Computed values

crystal & space group & theory & remark & energy of formation [eV per atom] \\
\hline
ScZnInC$_2$ & #115 & MACE-MPA-0 (machine-learned potential) & - & 0.46 \\
3R-CaGe$_2$ & - & DFT-PBEsol & - & -0.51 \\
TaNbSe2Te2 & P-6m2 & DFT-PBE & doubtful: it includes the strain energy of another functional's geometry & -0.54 \\
NaInCl$_4$ & #12 & PBE+D3 & - & -1.50 \\
K$_2$HgBiF$_6$ & #225 & DFT-PBEsol & - & -2.16 \\
Nb$_3$Mo$_3$PtAl & #25 & PET-MAD-S 1.6 (machine-learned potential) & - & -0.31 \\
NiCu2 & C2/m & MACE-MPA-0 (machine-learned potential) & - & 0.02 \\
ScAlO3 & Cc & MACE-MPA-0 (machine-learned potential) & - & -3.35 \\
Zn4TeSe3 & P-43m & DFT-PBE & - & -0.63 \\
ordered ZnS$_{0.8}$Se$_{0.2}$ & #119 & DFT-PBEsol & - & -0.78 \\
InAgO & #123 & SevenNet-l3i5 (machine-learned potential) & - & -0.23 \\
RuNiAl$_2$ & #123 & DFT-PBEsol & - & -0.69 \\
ordered Ni$_2$In$_{0.5}$Ga$_{0.5}$ & #187 & MACE-MPA-0 (machine-learned potential) & - & -0.14 \\
TiNbCN & #160 & DFT-PBEsol & - & -1.21 \\
HfZrSi2O8 & I-4m2 & PW91 & doubtful: it includes the strain energy of another functional's geometry & -3.16 \\
PtMoS2Te2 & P3m1 & DFT (LDA) & doubtful: it includes the strain energy of another functional's geometry & -0.24 \\
Gd3InN & Pm-3m & DFT-PBE & - & -0.96 \\
Cd$_2$HgZnSe$_4$ & #156 & DFT-PBEsol & doubtful: it includes the strain energy of another functional's geometry & -0.48 \\
PbTaNb2O6 & Amm2 & DFT (r2SCAN) & doubtful: it includes the strain energy of another functional's geometry & -2.13 \\
LN-type ZnSnO$_3$ & - & MACE-MPA-0 (machine-learned potential) & - & -1.68 \\
Hf$_2$W$_2$AlC$_3$ & #164 & rSCAN & doubtful: it includes the strain energy of another functional's geometry & -0.43 \\
Fe$_7$Co & #65 & DFT (LDA) & doubtful: it includes the strain energy of another functional's geometry & 0.08 \\
orthorhombic MnFeP & Pnma & DFT-PBE & - & -0.56 \\
TiMoSe3Te & P3m1 & PBE+D3(BJ) & - & -0.73 \\